Compound & Space group & Theory & Volume [Å³ per atom] \\
\hline
InNPb & P4/nmm, no. 129 & HSE06 & 21 \\
CaCdO$_{6}$SrTe & Cm, no. 8 & MACE-MPA-0+D3(BJ) (machine-learned potential) & 14 \\